Simulation summary

Crystal & Case & Method & Remark & Stable charge across the gap of GaAs [e] \\
\hline
As dangling bond (backed by two Ga and one Al) with Se in place of the As near the interface of Al2O3 on As-terminated GaAs(001) & 1.0 Å from interface 2 on the GaAs side, bottom As-terminated GaAs(001) surface in contact with Al2O3 & HSE & one site in one model; shallow levels aren't counted & 0.00 \\